Simulation summary

At the DFT (r2SCAN) level, interstitial Ge in diamond cubic Si (space group Fd-3m) (in its lowest form at each charge) shows a lowest principal value of the elastic dipole (positive if it expands the crystal) (charge 0) of 4.3 eV, a middle principal value of the elastic dipole (positive if it expands the crystal) (charge 0) of 7.0 eV and a highest principal value of the elastic dipole (positive if it expands the crystal) (charge 0) of 16.1 eV.
According to hybrid DFT (HSE06), a Ga interstitial in β-gallium sesquioxide (in its lowest form at each charge) (remark: not checked against measurements) has a lowest principal value of the elastic dipole (positive if it expands the crystal) (charge +3, Fermi level at the valence band top) of 12.1 eV, a middle principal value of the elastic dipole (positive if it expands the crystal) (charge +3, Fermi level at the valence band top) of 18.4 eV and a highest principal value of the elastic dipole (positive if it expands the crystal) (charge +3, Fermi level at the valence band top) of 26.7 eV.